DFT results

Compound  Symmetry  Case  Theory  IP [eV]
(011̄20)-oriented rhombohedral CdGa₄P₄S surface  R3m, no. 160  terminated by CdGa₄P₄ over S, from the bulk band edges  HSE06  5.7
(0 0 1)-oriented tetragonal AsCuGa₂Te₂ surface  I4̄m2, no. 119  terminated by a half layer of Cu over Te, from the bulk band edges  r2SCAN+rVV10  4.5
Gd2WO6  P212121  (120) surface, ending in 2 O over O, from the bulk band edges  r2SCAN  7.0
(0 1 0)-oriented monoclinic Al₂MnS₂Se₂ surface  C2, no. 5  terminated by a half layer of Al over 2 S, from the bulk band edges  HSE06  8.0
(0 0 1)-oriented tetragonal AlGaTe₄Zn surface  I4̄, no. 82  terminated by a half layer of Ga over 2 Te, from the bulk band edges  HSE06  5.4
(0 0 1)-oriented tetragonal Ca₃MgTe₄ surface  P4/mmm, no. 123  terminated by CaTe over MgTe, from the bulk band edges  r2SCAN+rVV10  4.3
Ca2LaRuO6  Pc  (010) surface, ending in O over O and CaO, from the bulk band edges  r2SCAN  5.5
(1 0 1)-oriented tetragonal NaORb surface  P4/nmm, no. 129  terminated by Rb over Na, from the bulk band edges  r2SCAN  2.0